Computed values

| Crystal | System | Method | Remark | Result |
|---|---|---|---|---|
| unsupported 5-cation-layer (111) slab cleaved from ferroelectric o-ZrO2 (Pca21) | polar axis c, with 1 × (OH⁻ added on the positive face and H⁺ added on the negative face) per 46 Å² cell | r2SCAN+rVV10 | not checked against measurements | interlayer separation Δz between cation planes 1 and 2 (plane 1 at the positive polar surface) 2.976 Å; interlayer separation Δz between cation planes 2 and 3 (plane 1 at the positive polar surface) 2.959 Å; interlayer separation Δz between cation planes 3 and 4 (plane 1 at the positive polar surface) 2.969 Å; interlayer separation Δz between cation planes 4 and 5 (plane 1 at the positive polar surface) 2.954 Å |
| a free-standing (110) film of 6 cation layers cut from tetragonal (P42/nmc) Hf0.5Zr0.5O2 | indexed on a 3.6 × 3.6 × 5.2 Å cell, Hf and Zr in alternate planes, with 1 × (O replaced by 2 F) on each face per 26 Å² cell | r2SCAN+rVV10 | not checked against measurements; it may have no barrier to the lower form; only metastable | d_1,2 (cation layers numbered from the higher-E_vac surface) 2.597 Å; d_2,3 (cation layers numbered from the higher-E_vac surface) 2.525 Å; d_3,4 (cation layers numbered from the higher-E_vac surface) 2.545 Å; d_4,5 (cation layers numbered from the higher-E_vac surface) 2.522 Å; d_5,6 (cation layers numbered from the higher-E_vac surface) 2.600 Å |
| a free-standing (111) film of 5 cation layers cut from rhombohedral (R3) HfO2 | indexed on a 5.1 × 5.1 × 5.1 Å cell, 1×2 cell, with 1 × (O²⁻ added on the positive face and O²⁻ taken off on the negative face) per 88 Å² cell, faces named by its polarization as cut | r2SCAN+rVV10 | not checked against measurements; the film left that phase as it relaxed, and what it became depends on the search | interlayer separation Δz between cation planes 1 and 2 (plane 1 at the positive polar surface) 2.980 Å; interlayer separation Δz between cation planes 2 and 3 (plane 1 at the positive polar surface) 2.956 Å; interlayer separation Δz between cation planes 3 and 4 (plane 1 at the positive polar surface) 2.967 Å; interlayer separation Δz between cation planes 4 and 5 (plane 1 at the positive polar surface) 2.962 Å |